Computed values

Calculations on Ag3 La2 Pt3 (space group Amm2) ((001) plane strained biaxially by +1.2%) with PET-OMat-S (machine-learned potential) yield an E(ε) − E(0) of 2.566 meV/atom and a direction-averaged in-plane stress σip (positive for tension) of 1.500 GPa.
Calculations on Mg3Nb6O11 (space group P-3m1) (-2.25% biaxial strain in the (0001) plane) with r2SCAN yield an E(ε) − E(0) of 15.29 meV/atom and a direction-averaged in-plane stress σip (positive for tension) of -9.057 GPa.
Calculations on Cd2Hg2STe3 (space group P3m1) (+1% biaxial strain in the (0001) plane, other dimensions held) with r2SCAN+D4+SOC yield an E(ε) − E(0) of 1.971 meV/atom and a direction-averaged in-plane stress σip (positive for tension) of 0.954 GPa.
Calculations on C1 Si5 (space group P2/m) ((001) plane strained biaxially by -1.5%) with Tersoff (force field) yield an E(ε) − E(0) of 6.527 meV/atom and a direction-averaged in-plane stress σip (positive for tension) of -4.378 GPa.
With r2SCAN+D3(BJ), we obtain for Bi2Se2Te (space group R3m) (+3% biaxial strain in the (0001) plane, other dimensions held) an E(ε) − E(0) of 16.48 meV/atom and a direction-averaged in-plane stress σip (positive for tension) of 2.713 GPa.
With EAM (force field), we obtain for hcp Al (space group P63/mmc) (+1.6% uniaxial strain along [0001]) an E(ε) − E(0) of 0.697 meV/atom and a uniaxial stress (tension positive) of 0.880 GPa.
With r2SCAN+D3(BJ), we obtain for S9 Sb8 (space group R3̄m) (under uniaxial strain of -2.4% in the [11̄00] direction, other dimensions fixed) an E(ε) − E(0) of 4.521 meV/atom and a uniaxial stress (tension positive) of -2.437 GPa.
With PBEsol, we obtain for Co5 Ir2 (space group R3̄m) (+2.25% biaxial strain in (0001), no Poisson relaxation) (remark: doubtful) an E(ε) − E(0) of 23.16 meV/atom.